Simulation summary

r²SCAN+rVV10 gives Au(100)/1L PtSe2 a work of separation without relaxation of 0.884 J m⁻², an interface distance d of 2.54 Å, a contact work function of 5.19 eV and a vacuum level shift on adding the 2D layer of -0.252 eV.
r²SCAN+rVV10 predicts that Fd-3m ZnCr2O4(100) on P4mm BaTiO3(100) has a work of separation of 2.12 J m⁻², a minimum distance across the interface d_min of 1.90 Å and a dipole potential step across the interface of 1.27 eV.
r²SCAN with HSE06 band edges predicts that a Ni gate on HfO2 (remark: a learned potential made the glass; doubtful) has a p-type barrier height of 3.66 eV.
r²SCAN+rVV10 gives hexagonal ZnS(0001)B with a cubic ZnSe(111)A overlayer, coincidence cell 2 a work of separation of 1.99 J m⁻², a minimum distance across the interface d_min of 2.32 Å and a dipole potential step across the interface of -0.455 eV.
r²SCAN+rVV10 with HSE06 band edges gives P42/mnm IrO2(101) on Fm-3m Li2Te(111), fit 4 (remark: this method failed a lab check: a barrier's change between two metals on one substrate) an n-type barrier height of 2.63 eV and a p-type barrier height of 0.287 eV.
HSE06+SOC gives the GaAsSb (Sb content 68.75%)–In0.1875Al0.75Ga0.0625As heterointerface grown on In0.232Ga0.768As(001) a CBM of In0.1875Al0.75Ga0.0625As relative to GaAs0.3125Sb0.6875 of 0.0165 eV, a VBM of GaAs0.3125Sb0.6875 relative to In0.1875Al0.75Ga0.0625As of 1.18 eV, a calculated energy gap of GaAs0.3125Sb0.6875 of 0.731 eV and a calculated energy gap of In0.1875Al0.75Ga0.0625As of 1.93 eV.
r²SCAN+rVV10 gives P63/mmc Os(0001) on Fm-3m ZrN(100) a work of separation of 3.12 J m⁻², a minimum distance across the interface d_min of 2.81 Å and a work function of Os minus that of ZrN of 3.36 eV.
r²SCAN+rVV10 gives LaSc26Bi13 [P4mm] a ΔH_f of -0.64 eV atom⁻¹.
r²SCAN+rVV10 gives cubic CaO(100) with a hexagonal Zn(0001) overlayer (remark: this method failed a lab check: work of separation) a work of separation of 0.727 J m⁻².
r²SCAN gives Mg on GaP(001) an interfacial energy σ of -0.00353 J m⁻².
r²SCAN+rVV10 predicts that Fm-3m Pt(111) on P63/mmc TaS2(0001) has a work of separation of 1.53 J m⁻², a minimum distance across the interface d_min of 2.26 Å and a work function of Pt minus that of TaS2 of -0.250 eV.
r²SCAN+rVV10 predicts that PbFCl-type LaSF(001) with a cubic Ir(100) overlayer has a minimum distance across the interface d_min of 2.31 Å and a dipole potential step across the interface of 1.08 eV.
r²SCAN+rVV10 predicts that tetragonal SnO2(100) with a cubic V3Sn(100) overlayer has a minimum distance across the interface d_min of 1.75 Å and a dipole potential step across the interface of -2.34 eV.
r²SCAN+rVV10 predicts that tetragonal Sr3Ti2O7(001) with a bct In(101) overlayer has a minimum distance across the interface d_min of 2.34 Å and a dipole potential step across the interface of 2.32 eV.
r²SCAN+rVV10 predicts that t-ZrO2(101) with a cubic Ir(111) overlayer has a minimum distance across the interface d_min of 2.07 Å and a dipole potential step across the interface of 0.563 eV.
r²SCAN predicts that Tb3Zn2Ga [P-3m1] (remark: 4f moments left out) has a magnetic moment of 0.00 Bohr magnetons per atom.